Calculations on AgBi₂SnSe₅ (Cmc2₁) with r²SCAN+rVV10 yield a bulk modulus of 37 GPa. Calculations on YAuTe₂ (Amm2) with r²SCAN+rVV10 yield a bulk modulus of 63 GPa. Calculations on thallium(I) metaphosphate (P-42₁c) with DFT (r2SCAN) yield a bulk modulus of 26 GPa. Calculations on La₇Ni₅In₆Ge₃ (P-6) with DFT (r2SCAN) yield a bulk modulus of 74 GPa. With DFT (r2SCAN), we obtain for Zr₃RhIr₂Al₃ (P-62m) a bulk modulus of 171 GPa. With DFT (r2SCAN), we obtain for ErTiSi (P4/nmm) a bulk modulus of 98 GPa. With r²SCAN+rVV10, we obtain for Mg₂Cd₃Se₅ (I-4m2) a bulk modulus of 52 GPa. With DFT (r2SCAN), we obtain for La₂Pd₂Zn₁₅ (R-3m) a bulk modulus of 92 GPa. With DFT (r2SCAN), we obtain for molybdic anhydride (P6₃) a bulk modulus of 78 GPa. With DFT (r2SCAN), we obtain for Fe₁₁Co₅ (P4/mmm) a bulk modulus of 197 GPa. Calculations on elemental antimony (Pm-3m) with r²SCAN+rVV10 yield a bulk modulus of 63 GPa. When Sb (R-3m) is measured, the bulk modulus is 40.4 GPa (piston-cylinder compression). Calculations on Sb₄S₃ (R-3m) with r²SCAN+rVV10 yield a bulk modulus of 35 GPa. Calculations on YNi₄In₆ (I-42m) with DFT (r2SCAN) yield a bulk modulus of 98 GPa. Calculations on Y₄ZnGa₃ (Pmm2) with DFT (r2SCAN) yield a bulk modulus of 69 GPa. Calculations on sulfur(VI) oxide (P2₁/c) with r²SCAN+rVV10 yield a bulk modulus of 17 GPa. Calculations on Sc₃NiRh₂Ga₃ (P-62m) with DFT (r2SCAN) yield a bulk modulus of 129 GPa.